We ran HISS on Nb2Mo5 (C2/m, No. 12) (-1.5% biaxial strain in the (001) plane) and found that its atomic volume is 15.7 Å³/atom.

We ran DFT-PBEsol on Cr6GaP (Pm-3) and found that its N(E) within ~0.2 eV of E_F is 0.651 states/eV per atom, its G_VRH is 150.4 GPa, its Young's modulus (Voigt–Reuss–Hill average) is 378.3 GPa, its elastic stiffness coefficient c11 is 485.6 GPa, its elastic stiffness coefficient c12 is 146.8 GPa and its elastic stiffness coefficient c44 is 139.0 GPa.

We ran r²SCAN+rVV10 on a 2D slab of ZrSnSe4 (+1% biaxial strain in its plane) and found that its WF is 6.26 eV.

When IrGe (P21/c, No. 14) is calculated with DFT-PBEsol, the bulk elastic modulus is 197 GPa.